crystal; space group; system; method; remark; result
α-Al2O3; R-3c; interstitial Rh, charge +2, spin 1/2, about Ci symmetry, nucleus: O with 4 Al at 1.90 to 2.10 Å and 1 Rh at 2.01 Å, 2.01 Å from the atom with the most spin, mean of 4 alike; DD-PBE0 on HSE06 geometries; -; "¹⁷O isotropic hyperfine coupling constant -10.2 MHz; anisotropic ¹⁷O hyperfine coupling constant b (A∥ = a + 2b) -2.75 MHz; oxygen-17 quadrupole coupling constant (QCC) -3.26 MHz; net unpaired spin inside the atomic Voronoi polyhedron 0.009 electrons"
β-gallia; C2/m; point defect Hg_{Ga}, charge 0, spin 1/2, on the Ga site with 6 O at a mean 2.00 Å, about C1 symmetry, nucleus: O with 3 Ga at 1.88 to 2.13 Å and 1 Hg at 2.15 Å, 2.15 Å from the atom with the most spin; PBEsol on HSE06 geometries; -; "¹⁷O isotropic hyperfine coupling constant -34.9 MHz; anisotropic ¹⁷O hyperfine coupling constant b (A∥ = a + 2b) -31.1 MHz; oxygen-17 quadrupole coupling constant (QCC) 2.95 MHz; net unpaired spin inside the atomic Voronoi polyhedron 0.193 electrons"
magnesia; -; (Li_{Mg}–Na_{Mg}) defect complex, charge -1, spin 1/2, about Cs symmetry, nucleus: O with 4 Mg at 2.00 to 2.05 Å, 1 Li at 2.11 Å and 1 Na at 2.20 Å, 3.27 Å from the atom with the most spin; HSE06; HSE06, which gave the structure, may spread the hole too far; "¹⁷O isotropic hyperfine coupling constant -3.61 MHz; anisotropic ¹⁷O hyperfine coupling constant b (A∥ = a + 2b) -6.64 MHz; oxygen-17 quadrupole coupling constant (QCC) 0.95 MHz; asymmetry parameter η 0.38; net unpaired spin inside the atomic Voronoi polyhedron 0.039 electrons; spin-up minus spin-down s occupation in the atom's PAW sphere 0.001 electrons"
baddeleyite (zirconium oxide); -; (Hf_{Zr}–N_{O}) defect complex, charge 0, spin 1/2, on the O site with 3 Zr at a mean 2.09 Å, about C1 symmetry, nucleus: O with 1 Hf at 2.04 Å and 2 Zr at 2.08 to 2.16 Å, 2.82 Å from the atom with the most spin; HSE06; this charge is never the stable one; "¹⁷O isotropic hyperfine coupling constant -8.62 MHz; anisotropic ¹⁷O hyperfine coupling constant b (A∥ = a + 2b) -4.97 MHz; oxygen-17 quadrupole coupling constant (QCC) -0.77 MHz; asymmetry parameter η 0.33; net unpaired spin inside the atomic Voronoi polyhedron 0.029 electrons; spin-up minus spin-down s occupation in the atom's PAW sphere 0.001 electrons"